Crystal  Space group  Method  Remark  Result
ZnIn2GeN4  I-42m  r²SCAN  -  formation energy per atom -0.17 eV atom⁻¹
C2/m CuNbO3(110) on I41/amd LuVO4(100)  -  r2SCAN+rVV10 with HSE06 band edges  -  valence band offset ΔEv (positive if lower in the substrate) 2.36 eV; conduction band offset ΔEc (positive if lower in the substrate) 0.180 eV
Nb₃Te₄  P6₃/m  r²SCAN  -  rigidity modulus 39 GPa; Young's modulus (Y) 96 GPa
In3Hf on amorphous ZrO2  -  r²SCAN  a learned potential made the glass; this method failed a lab check: effective work function on HfO₂  EWF 3.96 eV